DFT results

According to HSE06, Hg3Cu (I4/mmm) (remark: without LO-TO splitting) has a highest phonon wavenumber at q = 0 (without LO–TO splitting) of 101 1/cm.
At the r2SCAN+D3(BJ)-ATM level, lutetium stannate (Lu2Sn2O7) (Fd-3m) (remark: without LO-TO splitting) shows a highest phonon wavenumber at q = 0 (without LO–TO splitting) of 769 1/cm.
At the PET-OMat-S (machine-learned potential) level, ScZn5 (F-43m) (in the unit cell of ScCu5) (remark: without LO-TO splitting) shows a highest phonon wavenumber at q = 0 (without LO–TO splitting) of 383 1/cm.
According to r2SCAN, YCuTe2 (P-3m1) (remark: without LO-TO splitting) has a highest phonon wavenumber at q = 0 (without LO–TO splitting) of 188 1/cm.
According to HSE06, half-Heusler ErPdSb (remark: without LO-TO splitting) has a highest phonon wavenumber at q = 0 (without LO–TO splitting) of 150 1/cm.
At the HSE06 level, Zn2SnSiAs4 (I-42m) (at 0.5 GPa) (remark: without LO-TO splitting) shows a highest phonon wavenumber at q = 0 (without LO–TO splitting) of 419 1/cm.
According to r2SCAN, Hg2GeSiAs4 (I-42m) (on the lattice of Cd2GeSiAs4) (remark: without LO-TO splitting) has a highest phonon wavenumber at q = 0 (without LO–TO splitting) of 374 1/cm.
According to PBEsol, RhIn2 (P4/mmm) (remark: without LO-TO splitting) has a highest phonon wavenumber at q = 0 (without LO–TO splitting) of 214 1/cm.